An interstitial oxygen atom paired with a substitutional phosphorus atom on the copper site in copper (Cu) in Fm$\bar{3}$m, cubic (separated by 3.24 Å, 3 host atoms adjacent to both, 6 Cu around O, 108-site supercell) was studied in r²SCAN (remark: not checked against measurements; may not be converged with the k-mesh), where its binding energy (positive if they attract) equals 0.016 eV.

Within r2SCAN+rVV10, Na single atom + 2 V_Se2 (adjacent columns) in free-standing 1H-WSe$_2$ monolayer (remark: this method missed its lab check) is found to have a binding energy (at its deepest site, against the free atom, positive if bound) of 2.33 eV, an energy relative to the free atom (at the transition state for passing through) of -1.03 eV, an energy relative to bulk Na (at its deepest site) of -1.20 eV, an energy relative to bulk Na (at the transition state for passing through) of 0.11 eV, an energy relative to an adatom on the pristine sheet (at its deepest site) of -1.53 eV and an energy relative to an adatom on the pristine sheet (at the transition state for passing through) of -0.23 eV.

Within rev-vdW-DF2, one Ru atom on suspended single-layer 1H-TaS$_2$ containing one Ta vacancy (remark: the same calculation in r2SCAN+rVV10 missed its lab check) is found to have a binding energy (at its deepest site, against the free atom, positive if bound) of 11.64 eV, an energy relative to bulk Ru (at its deepest site) of -4.48 eV and an energy relative to an adatom on the pristine sheet (at its deepest site) of -6.34 eV.

Co single atom + 2 V_S2 (adjacent columns) in free-standing 1H-WS$_2$ monolayer was studied in r2SCAN+rVV10 (remark: this method missed its lab check), where its binding energy (at its deepest site, against the free atom, positive if bound) equals 3.89 eV, its energy relative to the free atom (at the transition state for passing through) equals -1.95 eV, its energy relative to bulk Co (at its deepest site) equals 1.00 eV, its energy relative to bulk Co (at the transition state for passing through) equals 2.94 eV, its energy relative to an adatom on the pristine sheet (at its deepest site) equals -1.75 eV and its energy relative to an adatom on the pristine sheet (at the transition state for passing through) equals 0.19 eV.

one Mn atom on free-standing pristine monolayer 1T-PtSe2 was studied in RPBE on r2SCAN+rVV10 geometries (remark: the same calculation in r2SCAN+rVV10 missed its lab check; may not be converged), where its binding energy (at its deepest site, against the free atom, positive if bound) equals 2.05 eV and its energy relative to the free atom (at the transition state for passing through) equals -0.67 eV.

Within r2SCAN+rVV10, one K atom on suspended single-layer 1H-MoSe$_2$ containing one Mo vacancy (remark: this method missed its lab check) is found to have a binding energy (at its deepest site, against the free atom, positive if bound) of 3.00 eV, an energy relative to the free atom (at the transition state for passing through) of -0.50 eV, an energy relative to bulk K (at its deepest site) of -2.08 eV, an energy relative to bulk K (at the transition state for passing through) of 0.42 eV, an energy relative to an adatom on the pristine sheet (at its deepest site) of -1.38 eV and an energy relative to an adatom on the pristine sheet (at the transition state for passing through) of 1.12 eV.

one N atom on free-standing graphene with a six-atom hole (one ring) whose 6 rim atoms are replaced by N was studied in rev-vdW-DF2 on r2SCAN+rVV10 geometries (remark: barely checked against measurements), where its binding energy (at its deepest site, against the free atom, positive if bound) equals 2.35 eV, its energy relative to ½ N2 (at its deepest site) equals 2.77 eV and its energy relative to an adatom on the pristine sheet (at its deepest site) equals -1.56 eV.

Within RPBE on r2SCAN+rVV10 geometries, one Ta atom on a free-standing 1H-MoS$_2$ sheet with an O impurity on one S site of the upper surface (remark: the same calculation in r2SCAN+rVV10 missed its lab check; a lower state that displaces an atom of the sheet isn't counted) is found to have a binding energy (at its deepest site, against the free atom, positive if bound) of 3.94 eV and an energy relative to an adatom on the pristine sheet (at its deepest site) of -1.63 eV.

one Pd atom on suspended single-layer 1H-MoSe$_2$ containing one Mo vacancy was studied in HSE06+rVV10 on r2SCAN+rVV10 geometries (remark: the same calculation in r2SCAN+rVV10 missed its lab check), where its binding energy (at its deepest site, against the free atom, positive if bound) equals 6.30 eV, its energy relative to the free atom (at the transition state for passing through) equals -6.22 eV, its energy relative to an adatom on the pristine sheet (at its deepest site) equals -4.23 eV and its energy relative to an adatom on the pristine sheet (at the transition state for passing through) equals -4.15 eV.

Within HSE06+rVV10 on r2SCAN+rVV10 geometries, single Ir atom on suspended 1H-MoS$_2$ monolayer with a nearest opposite-face pair of S vacancies at 2% biaxial tension (remark: the same calculation in r2SCAN+rVV10 missed its lab check) is found to have a binding energy (at its deepest site, against the free atom, positive if bound) of 5.73 eV, an energy relative to the free atom (at the transition state for passing through) of -5.14 eV, an energy relative to an adatom on the pristine sheet (at its deepest site) of -2.58 eV and an energy relative to an adatom on the pristine sheet (at the transition state for passing through) of -1.99 eV.

Within r²SCAN, the Mg_Al-O_i pair in aluminum (Al) in Fm$\bar{3}$m, cubic (periodic simulation cell of 108 sites) (remark: not checked against measurements) is found to have a binding energy (of the most stable configuration found, positive if they attract) of 0.221 eV.

Within HSE06+rVV10 on r2SCAN+rVV10 geometries, single Pd atom on suspended 1H-MoS$_2$ monolayer with three S-column vacancies surrounding a single ring (remark: the same calculation in r2SCAN+rVV10 missed its lab check) is found to have a binding energy (at its deepest site, against the free atom, positive if bound) of 4.03 eV, an energy relative to the free atom (at the transition state for passing through) of -3.05 eV, an energy relative to an adatom on the pristine sheet (at its deepest site) of -1.87 eV and an energy relative to an adatom on the pristine sheet (at the transition state for passing through) of -0.89 eV.

The Al-H pair (Al on Ir's site and interstitial H) in Ir in Fm-3m (108-site supercell) was studied in RPBE on rescaled r2SCAN geometries (remark: not checked against measurements), where its binding energy (of the most stable configuration found, positive if they attract) equals 0.058 eV.

Within r2SCAN+rVV10, Na single atom + 2 V_Se2 (adjacent columns) in free-standing 1H-MoSe$_2$ monolayer (remark: this method missed its lab check) is found to have a binding energy (at its deepest site, against the free atom, positive if bound) of 2.72 eV, an energy relative to the free atom (at the transition state for passing through) of -0.66 eV, an energy relative to bulk Na (at its deepest site) of -1.59 eV, an energy relative to bulk Na (at the transition state for passing through) of 0.47 eV, an energy relative to an adatom on the pristine sheet (at its deepest site) of -1.53 eV and an energy relative to an adatom on the pristine sheet (at the transition state for passing through) of 0.52 eV.

Within RPBE on r2SCAN+rVV10 geometries, isolated Fe atom on a suspended pristine 1H-WS$_2$ monolayer (remark: the same calculation in r2SCAN+rVV10 missed its lab check) is found to have a binding energy (at its deepest site, against the free atom, positive if bound) of 1.21 eV and an energy relative to the free atom (at the transition state for passing through) of 1.75 eV.

Within r2SCAN+rVV10, one Zn atom on free-standing monolayer 1H-WSe2 with one W vacancy (remark: this method missed its lab check) is found to have a binding energy (at its deepest site, against the free atom, positive if bound) of 3.17 eV, an energy relative to bulk Zn (at its deepest site) of -1.48 eV and an energy relative to an adatom on the pristine sheet (at its deepest site) of -2.99 eV.